* amorphous InGaZnO4 of low density (4.75 g/cm³), In atom (neighbours O at 2.05, 2.10, 2.12, 2.13 and 2.19 Å; nearest metal Ga at 2.84 Å), defect-free, quenched sample 1: r²SCAN ΔSCF (remark: not checked against measurements; a learned potential made the glass) ΔBE(In 3d) relative to the In mean in the defect-free film -0.05 eV
* amorphous indium zinc oxide with an atomic In:Zn ratio of 5:1, In atom (with a share of the trapped electrons; neighbours O at 2.12, 2.16 and 2.32 Å; nearest metal In at 2.82 Å; 2.87 Å from the defect) at interstitial H (charge -1; as a hydroxyl; nearest metals In at 2.4 Å, In at 2.6 Å, In at 2.6 Å, In at 2.9 Å and In at 3.0 Å): r²SCAN ΔSCF (remark: not checked against measurements; a learned potential made the glass; it may ionize in a larger cell; metals trap two of the electrons, and in HSE06 such forms are almost never as stable as charge +1; includes a lasting rearrangement of the glass; without the cell's charged background, about 0.2 eV higher per unit of positive charge) ΔBE(In 3d) relative to the In mean in the defect-free film -0.14 eV
* amorphous indium gallium zinc oxide with an atomic ratio of In:Ga:Zn = 3:2:1, In atom (with a share of the trapped electrons; neighbours O at 2.22, 2.24, 2.26, 2.27, 2.30 and 2.58 Å; nearest metal In at 2.89 Å; 4.71 Å from the defect) at interstitial H (charge -1; as a hydroxyl; nearest metals Zn at 2.3 Å, In at 2.5 Å, Ga at 2.6 Å, In at 2.8 Å and In at 3.4 Å): LAK ΔSCF on r²SCAN geometries (remark: not checked against measurements; a learned potential made the glass; it may ionize in a larger cell; metals trap two of the electrons, and in HSE06 such forms are almost never as stable as charge +1; without the cell's charged background, about 0.2 eV higher per unit of positive charge) ΔBE(In 3d) relative to the In mean in the defect-free film -0.18 eV
* amorphous indium gallium zinc oxide with an atomic ratio of In:Ga:Zn = 1:2:1, In atom (neighbours O at 2.03, 2.08, 2.12, 2.12 and 2.25 Å; nearest metal Ga at 3.00 Å; 2.3 Å from the defect) at an O vacancy (charge +2; the missing O was bonded to 3 In; nearest metals In at 2.3 Å, In at 2.5 Å, In at 2.7 Å, Ga at 3.3 Å and Ga at 3.9 Å): r²SCAN ΔSCF (remark: not checked against measurements; a learned potential made the glass; without the cell's charged background, about 0.2 eV higher per unit of positive charge) ΔBE(In 3d) relative to the In mean in the defect-free film 0.05 eV
* amorphous indium gallium zinc oxide with an atomic ratio of In:Ga:Zn = 1:1:4, In atom (with a share of the trapped electrons; neighbours O at 2.17, 2.19, 2.20 and 2.42 Å; nearest metal Ga at 3.16 Å; 1.92 Å from the defect) at an O vacancy (charge 0; the missing O was bonded to 1 In, 1 Ga and 1 Zn; nearest metals In at 1.9 Å, Zn at 2.0 Å, Ga at 2.0 Å, Zn at 3.2 Å and Zn at 3.3 Å): r²SCAN ΔSCF (remark: not checked against measurements; a learned potential made the glass; it may ionize in a larger cell) ΔBE(In 3d) relative to the In mean in the defect-free film -0.82 eV
* amorphous Al₂O₃ on an amorphous InGaZn₄O₇ substrate, In atom (bonded to 6 O at 2.15 to 2.49 Å; 3.1 Å from the defect's centre; 0.7 Å into the amorphous InGaZn4O7 from the interface) at an O vacancy with added 2 F (charge 0; 0.9 Å into the amorphous Al2O3 from the interface) in a stack: r²SCAN ΔSCF on HSE06 geometries (remark: atoms' shifts narrowly missed their lab check; one small model of the interface) In 3d binding energy shift relative to the average inside the defect-free amorphous InGaZn₄O₇ 0.65 eV
* amorphous indium zinc oxide with an atomic In:Zn ratio of 1:1, In atom (with a share of the trapped electrons; neighbours O at 2.17, 2.20, 2.21, 2.21 and 2.37 Å; nearest metal In at 2.87 Å; 4.89 Å from the defect) at interstitial H (charge -1; as a hydroxyl; nearest metals Zn at 2.5 Å, Zn at 2.6 Å, Zn at 2.7 Å, In at 2.8 Å and Zn at 3.0 Å): HSE06 ΔSCF on r²SCAN geometries (remark: not checked against measurements; a learned potential made the glass; it may ionize in a larger cell; metals trap two of the electrons, and in HSE06 such forms are almost never as stable as charge +1; includes a lasting rearrangement of the glass; without the cell's charged background, about 0.2 eV higher per unit of positive charge) ΔBE(In 3d) relative to the In mean in the defect-free film -0.92 eV
* amorphous indium gallium zinc oxide with an atomic ratio of In:Ga:Zn = 2:1:2, In atom (with a share of the trapped electrons; neighbours O at 2.13, 2.21, 2.24, 2.26 and 2.33 Å; nearest metal In at 2.81 Å; 2.71 Å from the defect) at interstitial H (charge -1; as a hydroxyl; nearest metals Ga at 2.3 Å, In at 2.4 Å, Zn at 2.7 Å, In at 2.7 Å and Zn at 2.8 Å): r²SCAN ΔSCF (remark: not checked against measurements; a learned potential made the glass; it may ionize in a larger cell; metals trap two of the electrons, and in HSE06 such forms are almost never as stable as charge +1; without the cell's charged background, about 0.2 eV higher per unit of positive charge) ΔBE(In 3d) relative to the In mean in the defect-free film -0.30 eV